Relaxed structures from a DFT study of interstitial O near the interface of SiO2 on Si3N4

They can include metastable forms and reference structures, such as a clean host or a free molecule. Learned potentials proposed many of the starting structures, and made any amorphous part.

A periodic cell (H22N162O151Si194, charge -2), relaxed in HSE06:
529
Lattice="11.3 11.3 0 -11.3 11.3 0 0.0291 0.0511 25.4063" pbc="T T T"
O -2.818 8.82 0.021
O -0.55 1.87 0.094
Si 1.106 7.771 0.102
O 6.299 10.164 0.149
N 1.669 6.17 0.164
Si 6.858 8.643 0.249
O -4.939 10.095 0.159
Si -4.362 8.582 0.274
Si -8.042 9.696 0.3
O 10.537 10.537 0.296
O -0.728 10.59 0.266
N 1.805 17.772 0.348
O -2.279 5.932 0.374
Si 3.182 9.7 0.351
Si 9.231 13.08 0.423
O -2.275 17.176 0.366
N -0.574 19.149 0.423
N -0.54 7.834 0.5
O 0.844 3.685 0.596
Si -1.652 13.61 0.649
Si 1.053 2.049 0.788
O 5.024 5.93 0.799
N -7.075 8.327 0.814
N 4.209 8.36 0.795
O 5.07 17.177 0.762
O -0.201 14.307 0.901
N 1.709 20.554 0.86
N 1.704 9.144 0.974
N -7.454 11.088 1.073
N 3.744 11.143 1.091
Si 1.167 13.383 1.065
Si -5.194 16.073 1.076
Si 6.194 16.053 1.088
Si 3.491 3.56 1.241
Si 1.22 5.049 1.337
Si -5.739 10.866 1.295
Si 5.476 10.915 1.286
N -2.99 14.428 1.269
Si 3.509 15.168 1.345
N 8.362 14.215 1.371
Si -1.288 17.916 1.41
Si -1.296 6.636 1.479
O -8.657 13.531 1.533
N -4.987 12.296 1.632
N -2.009 12.216 1.735
N 6.206 12.344 1.666
O 2.568 13.892 1.695
N -6.172 14.752 1.704
N -4.654 7.908 1.846
N 6.617 7.98 1.833
Si -0.665 11.179 1.813
Si 10.59 11.17 1.837
N 9.016 11.824 1.787
N 5.106 14.826 1.753
Si -3.494 12.914 2.037
N -0.082 16.83 2.016
Si 1.536 17.456 1.974
N 0.546 1.045 2.148
N -0.216 5.471 2.107
N 2.691 4.746 2.191
N 0.671 12.248 2.202
Si 7.731 12.781 2.215
N -4.115 5.221 2.43
Si -6.242 8.394 2.38
Si 5.011 8.42 2.371
N 2.74 16.3 2.353
N -4.202 16.578 2.421
Si 1.314 20.519 2.55
Si 1.233 9.232 2.673
Si -5.743 13.428 2.724
Si -3.213 3.801 2.806
N -6.067 10.029 2.816
N 5.173 10.061 2.8
Si 5.497 13.465 2.759
Si -3.26 15.206 2.786
N -0.28 21.123 2.825
N -2.155 7.124 2.949
N -0.378 9.911 2.853
Si -7.514 11.023 2.862
Si 3.734 11.047 2.886
Si -3.929 18.219 2.936
N -2.167 18.402 2.888
H -1.004 20.424 2.932
Si -3.888 6.87 2.982
H -1.067 9.185 2.998
N 1.477 18.868 3.078
N 1.212 7.783 3.378
N -4.18 13.835 3.396
H 3.443 7.094 3.482
N -8.909 10.215 3.478
N 2.355 10.29 3.514
N 7.054 13.816 3.482
Si -0.319 15.942 3.464
H 3.612 18.184 3.461
Si -0.343 4.633 3.593
N -6.947 12.545 3.643
Si 0.698 1.729 3.744
N -6.906 7.476 3.687
N 4.356 7.494 3.669
N 4.278 12.588 3.658
N 0.874 14.747 3.74
N -1.809 15.173 3.731
N 0.871 3.455 3.752
N -1.825 3.814 3.828
Si 2.39 4.277 3.771
Si 0.694 13.013 3.83
Si 2.378 15.555 3.85
H -1.6 13.173 4.09
H -1.535 1.98 4.152
N -0.841 1.295 4.421
N -0.849 12.62 4.466
Si -1.667 18.03 4.523
Si -1.633 6.733 4.573
N -4.499 7.372 4.586
N 6.777 7.367 4.56
N -0.155 17.324 4.65
N 2.408 5.697 4.668
Si 1.291 6.945 4.747
N 2.392 16.978 4.741
Si 1.33 18.239 4.717
N -0.175 5.94 4.772
N 3.429 3.543 4.944
N -9.347 12.464 4.851
N 1.92 12.474 4.947
N 3.417 14.838 5.008
N -2.889 5.572 5.131
Si 5.186 7.205 5.136
Si 1.874 10.733 5.104
Si -9.42 10.752 5.057
Si -7.788 13.183 5.061
Si 3.491 13.172 5.119
N -2.877 16.865 5.109
Si -6.077 7.206 5.159
H -3.879 13.761 5.184
H 7.4 13.758 5.229
Si -2.281 15.332 5.444
Si -2.318 4.04 5.507
N 0.306 10.43 5.689
N 0.318 21.732 5.652
Si -1.025 11.621 5.779
Si 10.274 11.631 5.75
N -2.078 19.097 5.823
Si 3.27 4.996 5.907
Si -3.536 6.861 5.931
N -2.063 7.793 5.872
Si -3.556 18.155 5.896
N 4.832 5.673 6.017
N -3.248 14.024 5.953
N 8.034 14.014 6
Si 3.289 16.298 5.965
N 4.846 16.973 6.033
N -8.254 10.158 6.219
N 1.843 19.008 6.212
N 1.856 7.653 6.287
N 3.034 10.135 6.264
N -2.392 10.694 6.278
N 8.908 10.7 6.266
H -0.551 5.061 6.419
H -5.769 10.685 6.409
H 5.528 10.672 6.431
H -0.47 16.316 6.359
N -6.259 8.287 6.549
N 5.032 8.272 6.554
N -1.139 15.611 6.647
N -1.21 4.354 6.732
N 4.153 12.832 6.698
N -7.15 12.851 6.663
Si -7.966 8.543 6.785
Si 3.319 8.505 6.821
Si -2.023 9.098 6.904
Si -7.046 11.151 6.943
Si -2.033 20.397 6.871
Si 4.25 11.123 6.974
N -0.59 0.858 7.306
N -0.594 12.158 7.333
N 2.279 5.147 7.363
N -4.325 6.57 7.408
Si 0.335 10.645 7.387
N 2.266 16.478 7.38
Si -5.537 16.579 7.413
Si 5.773 16.582 7.44
N -4.321 17.859 7.381
Si 0.339 21.95 7.353
Si -3.851 13.803 7.537
Si 7.444 13.796 7.578
N -5.258 14.848 7.634
N -3.633 9.181 7.742
N 7.67 9.173 7.722
Si -3.34 10.91 7.736
Si 7.964 10.903 7.737
N 6.039 14.852 7.676
Si 1.82 18.104 7.735
Si 1.849 6.765 7.774
Si 6.303 8.139 7.829
Si -4.997 8.151 7.842
N -4.522 12.181 7.904
N 6.776 12.172 7.931
N -0.556 20.592 7.93
N -0.561 9.291 7.968
N -9.69 11.517 8.132
Si 4.656 13.846 8.089
Si -6.646 13.852 8.062
N 1.611 11.516 8.154
Si -1.063 15.104 8.236
N 0.556 3.164 8.289
Si -1.079 3.804 8.29
N 0.569 14.466 8.279
N 3.151 19.007 8.321
Si 0.508 1.499 8.398
N 3.173 7.677 8.375
Si 0.515 12.801 8.412
N -2.398 2.716 8.541
N -2.393 14.03 8.504
Si 1.944 4.057 8.619
Si 1.942 15.371 8.631
N 4.198 10.842 8.707
N -7.104 10.857 8.677
N 4.912 5.531 8.86
N -8.054 14.374 8.876
N 3.247 14.392 8.888
N 4.882 16.853 8.856
N 0.575 18.263 8.937
N 0.582 6.937 8.964
N -2.447 11.178 9.181
N 8.86 11.159 9.185
Si -5.656 11.68 9.214
Si 5.644 11.669 9.237
Si 0.234 8.593 9.296
Si 0.226 19.918 9.28
Si -8.721 10.981 9.412
Si 2.579 10.969 9.432
Si 4.28 18.33 9.433
Si 4.315 7.004 9.451
N 5.63 8.14 9.464
N -5.704 8.162 9.459
Si 9.397 12.75 9.583
Si -1.904 12.769 9.57
N -1.089 16.171 9.582
H -5.991 16.271 9.604
H 5.254 16.297 9.615
N -1.086 4.848 9.651
N -6.215 13.167 9.694
N 5.072 13.156 9.713
N 1.681 9.548 9.865
N 1.681 20.859 9.852
N -0.224 1.256 9.966
N -0.226 12.573 9.975
H -1.947 16.169 10.111
H -1.91 4.798 10.229
N 1.716 4.829 10.163
Si 0.252 5.735 10.221
N 1.695 16.14 10.165
Si 0.236 17.053 10.192
N -4.856 10.667 10.294
N 6.452 10.654 10.305
Si -7.742 13.596 10.403
Si 3.546 13.597 10.414
Si -3.269 11.198 10.666
Si 8.039 11.178 10.673
N -8.899 12.293 10.664
N 2.395 12.293 10.676
Si 5.87 9.136 10.833
Si -5.443 9.152 10.832
N -0.395 8.673 10.894
N -0.402 19.992 10.877
N 3.882 6.483 11.046
N -2.866 12.89 10.976
N 8.432 12.87 10.984
N 3.852 17.802 11.03
H -2.507 18.353 11.034
H -2.495 7.027 11.055
Si 2.935 5.02 11.345
Si 2.917 16.33 11.344
Si 0.65 0.858 11.358
Si 0.644 12.152 11.365
Si 1.168 20.517 11.447
Si 1.173 9.205 11.46
N -7.626 14.772 11.706
N 3.659 14.782 11.709
Si -1.317 7.53 11.772
N -0.139 17.564 11.832
Si -1.329 18.852 11.756
N -0.122 6.249 11.862
O 7.05 8.746 11.919
O -4.257 8.751 11.906
N -6.831 9.177 11.915
N 4.479 9.167 11.912
N -2.602 10.763 12.215
N 8.707 10.752 12.227
Si -7.541 7.643 12.31
Si 3.773 7.633 12.313
N -10.353 10.676 12.267
N 0.945 10.667 12.275
N 2.047 8.015 12.401
N 2.032 19.323 12.391
Si -2.219 12.472 12.479
Si 9.084 12.462 12.486
N -0.515 1.59 12.591
N -0.515 12.884 12.595
O 2.246 5.418 12.778
O 2.226 16.725 12.774
Si 1.168 6.616 12.941
O -5.683 16.038 12.924
O 5.602 16.044 12.925
Si 1.147 17.925 12.922
Si -3.861 9.94 12.983
Si 7.44 9.938 12.993
N -5.211 11.064 13.031
N 6.093 11.063 13.031
Si -6.765 14.837 13.242
Si 4.527 14.837 13.241
N -1.682 8.168 13.318
Si -6.684 10.242 13.314
Si 4.62 10.237 13.307
N -1.679 19.479 13.31
H -1.121 8.99 13.511
O -8.034 11.118 13.521
O 3.271 11.115 13.512
H -1.118 20.301 13.502
O -5.883 13.545 13.592
O 5.418 13.548 13.58
N -6.642 7.058 13.745
N 4.676 7.053 13.747
O -3.255 12.938 13.667
O 8.048 12.934 13.672
Si -9.597 10.745 13.785
Si 1.711 10.736 13.79
Si -5.29 5.969 13.901
O -3.843 6.758 13.881
Si 6.514 12.447 13.948
Si -5.271 17.266 13.895
O -3.825 18.061 13.873
Si -4.785 12.446 13.951
Si 0.12 1.884 14.125
Si 0.119 13.169 14.131
O 1.192 3.081 14.181
O 1.184 14.373 14.201
O 0.864 6.886 14.524
Si -2.882 7.945 14.509
O 0.838 18.189 14.505
Si -2.873 19.25 14.509
O 3.605 3.741 14.601
N -3.721 9.445 14.63
N 7.579 9.447 14.644
O -10.373 11.866 14.613
O 0.939 11.861 14.618
O 3.6 15.03 14.604
O 1.534 9.425 14.688
O 1.513 20.729 14.671
N -6.438 9.548 14.898
N 4.862 9.549 14.892
O -1.031 2.167 15.202
Si -6.775 7.921 15.237
Si 4.545 7.919 15.234
O -1.042 13.436 15.199
O -5.096 5.165 15.306
O -5.062 16.466 15.299
Si 2.252 3.292 15.403
Si 2.252 14.58 15.414
Si 1.535 19.325 15.447
Si 1.561 8.021 15.468
O -4.894 11.83 15.463
O 6.398 11.836 15.462
Si -4.993 10.191 15.618
Si 6.297 10.197 15.623
O 3.082 7.626 15.828
O 3.054 18.934 15.816
O -2.162 19.067 15.945
O -2.186 7.765 15.952
O -8.865 13.172 16.216
O 2.442 13.168 16.242
O -5.666 7.392 16.323
O 5.672 7.405 16.309
O 1.536 4.362 16.442
O 1.543 15.655 16.452
Si -4.959 5.966 16.699
Si -4.929 17.276 16.686
Si -1.034 1.995 16.801
O -0.791 5.794 16.807
Si -1.039 13.276 16.798
O -0.768 17.102 16.822
O 0.87 8.232 16.902
O 0.833 19.541 16.876
Si -1.99 6.789 17.222
O -5.077 9.947 17.227
O 6.175 9.969 17.235
O -2.515 12.814 17.181
O 8.781 12.845 17.171
Si -1.969 18.101 17.223
O 0.118 0.978 17.274
O -3.467 6.097 17.315
O 0.118 12.27 17.277
O -3.441 17.403 17.313
Si 0.224 4.676 17.393
Si -9.577 12.196 17.356
Si 1.722 12.192 17.378
Si 0.224 15.96 17.391
O -0.705 3.375 17.53
O -9.317 10.572 17.47
O 1.991 10.573 17.5
O -0.719 14.669 17.507
O -5.786 16.431 17.712
O 5.493 16.413 17.733
Si 1.256 9.244 18.126
Si 1.237 20.551 18.094
O -6.534 14.077 18.227
O 4.72 14.088 18.383
O -1.631 7.507 18.639
Si -5.413 10.748 18.603
Si 5.867 10.77 18.618
Si -3.285 13.069 18.568
Si 8.007 13.085 18.559
O -3.972 14.537 18.588
O 7.31 14.548 18.595
O -1.616 18.82 18.642
O -0.178 9.678 18.746
O -6.866 11.447 18.679
O -4.422 11.983 18.725
O 6.864 12.002 18.699
O -8.961 12.869 18.693
O 2.3 12.874 18.729
Si -5.452 15.2 18.689
Si 5.836 15.208 18.737
O -0.185 21 18.728
O 4.411 11.461 18.76
O 0.596 5.123 18.879
O 0.603 16.37 18.889
Si -7.38 12.947 19.03
Si 3.863 12.94 19.137
O 2.143 8.417 19.224
O 2.118 19.694 19.178
Si -1.305 8.827 19.546
Si -1.298 20.147 19.545
O -2.213 12.771 19.729
O 9.078 12.787 19.716
O -2.72 9.566 19.765
O 8.585 9.574 19.776
O -5.239 9.818 19.924
O 6.068 9.841 19.931
O -5.527 15.929 20.119
O 3.884 6.581 20.23
O 5.772 15.935 20.168
O 3.861 17.863 20.205
Si 0.806 4.958 20.478
Si 2.546 7.475 20.513
O -7.202 13.471 20.534
Si 0.756 16.255 20.492
Si 2.524 18.764 20.468
O 1.963 3.832 20.583
O 3.951 13.405 20.676
O 1.868 15.104 20.711
O 1.356 6.433 20.909
Si -3.906 9.814 20.859
Si 7.399 9.845 20.866
O 1.332 17.728 20.896
O -0.666 20.029 21.04
Si 4.894 5.604 21.066
O -0.698 8.703 21.051
Si 4.867 16.916 21.08
O -0.562 4.521 21.278
Si -2.305 12.255 21.263
Si 9.008 12.289 21.258
O -0.628 15.828 21.274
Si -8.079 14.522 21.402
O -3.619 11.299 21.496
O 7.692 11.331 21.493
Si 3.157 14.54 21.508
O -1.057 11.306 21.64
O 10.257 11.33 21.602
O 2.886 19.743 21.71
O 2.881 8.432 21.779
O 4.077 4.501 21.929
O 4.021 15.838 21.948
O -2.275 2.409 22.032
O -5.482 6.528 21.982
O 5.86 6.513 21.957
O -3.992 8.67 22
O 7.29 8.71 22.01
O -2.301 13.677 22.042
Si -0.447 21.231 22.147
Si -0.464 9.892 22.166
O 1.107 10.194 22.394
O 1.129 21.536 22.372
Si -1.155 3.522 22.467
Si -1.241 14.843 22.459
O -8.578 13.573 22.565
O 2.681 13.763 22.811
O 0.092 2.623 22.896
Si -4.438 7.363 22.886
Si 6.835 7.403 22.886
Si -9.097 9.185 22.968
Si 2.178 9.163 23.041
O 0.017 14.001 22.997
O -3.18 6.414 23.267
O -3.183 17.793 23.291
Si 1.554 2.786 23.546
O 1.728 4.466 23.46
O -1.17 9.366 23.509
O -1.176 20.712 23.482
O -1.867 4.305 23.703
Si 1.437 14.261 23.684
O -1.973 15.63 23.668
O 1.494 15.938 23.727
O 1.288 19.421 23.784
O 1.31 8.123 23.91
O 3.734 6.519 23.994
O 3.715 17.842 24.019
O -8.043 9.778 24.051
O 3.198 9.844 24.103
Si 2.664 5.356 24.444
N -5.119 7.754 24.406
N 6.122 7.795 24.386
Si -2.968 16.657 24.441
Si -2.89 5.321 24.455
Si 2.565 16.817 24.59
H 8.459 12.762 24.654
O -9.544 13.036 24.734
H -1.744 13.196 24.678
O 1.536 13.223 24.918
O -4.284 4.673 25.042
O -4.377 16.061 25.01
O 3.519 4.143 25.115
Si -6.536 7.142 25.141
Si 4.727 7.151 25.14
Si -1.261 9.221 25.12
Si -1.346 20.546 25.084
O 3.364 15.546 25.198
O 8.435 8.865 25.347
Si 1.081 19.288 25.379
